Simulation summary

Q: What does PET-OMat-S (machine-learned potential) give for Hf2ZrVO8 (space group Cmmm)?
A: The Hill-averaged shear modulus G_H is 97.75 GPa, the Hill-averaged Young's modulus is 253.0 GPa, the Poisson's ratio (Voigt–Reuss–Hill average) is 0.294, the polycrystalline longitudinal sound velocity is 6.866 km/s, the polycrystalline transverse sound velocity is 3.707 km/s and the θ_D^el is 535.1 K.

Q: What does r2SCAN+D3(BJ)-ATM give for ordered Ba0.5Ca0.5TiO3 (space group P4/mmm) (remark: doubtful)?
A: The reciprocal of the direction-averaged inverse hole effective mass is 1.214 m₀.

Task: estimate the GLLB-SC result for NaSbTe2 (space group R-3m).
Answer: reciprocal of the direction-averaged inverse hole effective mass 0.539 m₀

Task: estimate the DFT (PBEsol) result for InGaS3 (space group R3c) (under biaxial strain of +3% in the (0001) plane).
Answer: volume 20.6 Å³ per atom

Task: estimate the r2SCAN+D3(BJ) result for Te-I (under biaxial strain of +0.75% in the (0001) plane).
Answer: theoretical lowest direct bandgap 0.389 eV
Experimentally, unstrained Te (P3121) has a band gap of 0.33 eV (0 K).

Q: What does DFT (PBEsol) give for ZrSiO4 (space group I-4m2)?
A: The static ε_r is 17.6.
Experimentally, ZrSiO4 (phase not stated) has a static permittivity of 12.5 (approximate value).

Q: What does DFT (PBE) give for In2BAsSb2 (space group Pm)?
A: The E_form is 0.20 eV/atom.

Task: estimate the PET-OMat-S (machine-learned potential) result for Ru5Ni3 (space group Pmm2).
Answer: E_form 0.13 eV/atom

Q: What does GFN1-xTB (tight binding) give for a sheet of ZrPtS4 (uniaxial ε = +0.8% along the shortest lattice translation)?
A: The energy difference ΔE with respect to the unstrained lattice is 0.408 meV/atom and the uniaxial stress (tension positive) is 0.433 N/m.

Q: What does HSE06 hybrid DFT give for ordered BeZn0.5Cd1.5S0.5Se2.5 (space group P3m1)?
A: The theoretical band gap is 1.67 eV.

Q: What does PBE+D3(BJ) give for VSnS3Se (space group P21/m) (uniaxial strain ∥ [001]: +0.75%)?
A: The mean density of states in a window of roughly ±0.4 eV centred on E_F is 0.569 states/eV per atom, the spin polarization around the Fermi energy is 47.23 %, the largest local magnetic moment (spin contribution) is 0.829 μ_B, the energy difference ΔE with respect to the unstrained lattice is 0.108 meV/atom and the σ_uniaxial (tensile > 0) is 0.189 GPa.

Q: What does DFT (PBEsol) give for Rh3Cu (space group Pmmm)?
A: The volume is 13.1 Å³ per atom.

Q: What does r2SCAN meta-GGA give for Al6N5As (space group Cm)?
A: The volume is 12.0 Å³ per atom.

Q: What does DFT-LDA give for ordered TiW0.5Mo0.5Si2 (space group Pm) (under biaxial strain of +2% in the (001) plane)?
A: The volume is 14.3 Å³ per atom.

Task: estimate the HSE03 result for Al2PAs (space group P-4m2).
Answer: theoretical lowest direct bandgap 1.978 eV

Q: What does MACE-MPA-0 (machine-learned potential) give for Hf4Zr3Sn (space group Pmm2)?
A: The lowest Γ-point phonon frequency excluding acoustic modes (imaginary reported as negative) is 44.27 1/cm.

Q: What does DFT-LDA give for FeCoNi2 (space group Pmm2) (-1% uniaxial strain along [001])?
A: The theoretical band gap is 0.00 eV.

Task: estimate the HSE06 hybrid DFT result for Zr2TiSiO8 (space group I-4m2).
Answer: theoretical lowest direct bandgap 5.228 eV

Task: estimate the DFT (PBEsol) result for SnGeSi2O8 (space group Immm) (+3% shear strain between [001] and [100]).
Answer: average electron effective mass 0.30 m₀

Task: estimate the RPBE result for TaSbV2O10 (space group P4) (under biaxial strain of +0.8% in the (001) plane) (remark: doubtful).
Answer: reciprocal of the direction-averaged inverse hole effective mass 2.040 m₀

Task: estimate the DFT (PBE) result for Heusler LiAg2Sn.
Answer: c44 39.09 GPa and Poisson's ratio (Voigt–Reuss–Hill average) 0.365

Q: What does BLYP give for LuSe (space group P63mc)?
A: The theoretical band gap is 0.00 eV.

Q: What does vdW-DF-C09 give for ordered SrHf0.5Ti0.5O3 (space group C2/m)?
A: The volume is 12.7 Å³ per atom.

Q: What does PBE0@PBE give for ordered K0.5Na0.5LiSe (space group P4mm) (under biaxial strain of +1% in the (001) plane)?
A: The theoretical band gap is 3.72 eV.

Task: estimate the PET-OMat-S+D3(BJ) (machine-learned potential) result for HfSSe (space group P-3m1) (under 2 GPa).
Answer: lowest Γ-point phonon frequency excluding acoustic modes (imaginary reported as negative) 32.24 1/cm

Task: estimate the MEAM (force field) result for MnFe2 (space group P-3m1).
Answer: Hill-averaged shear modulus G_H 77.24 GPa, Hill-averaged Young's modulus 197.2 GPa, c11 259.5 GPa, c12 79.30 GPa, c13 83.77 GPa and c33 318.8 GPa

Q: What does MACE-MPA-0 (machine-learned potential) give for Ag2SiTeO6 (space group R3) (ε_biax = +3.6% in the (0001) plane, all other strains zero)?
A: The energy difference ΔE with respect to the unstrained lattice is 30.18 meV/atom and the average in-plane normal stress (+ tensile, − compressive) is 9.773 GPa.

Q: What does r2SCAN meta-GGA give for Ge3S4Se2 (space group P-3m1) (remark: doubtful: it includes the strain energy of another functional's geometry)?
A: The E_form is -0.19 eV/atom.

Q: What does DFT (PBEsol) give for FeNi5 (space group P-3m1) (under 4 GPa)?
A: The theoretical band gap is 0.00 eV.

Q: What does PET-OMat-S (machine-learned potential) give for LaPt2GeSi (space group Pmm2) (under biaxial strain of +1.5% in the (100) plane)?
A: The energy difference ΔE with respect to the unstrained lattice is 4.825 meV/atom and the average in-plane normal stress (+ tensile, − compressive) is 2.663 GPa.

Q: What does EAM (force field) give for PdNiCuAg (space group Cm) (remark: without LO-TO splitting)?
A: The ω_max(Γ) is 235 1/cm.

Task: estimate the SevenNet-l3i5 (machine-learned potential) result for Cd2HgF6 (space group Immm).
Answer: volume 14.2 Å³ per atom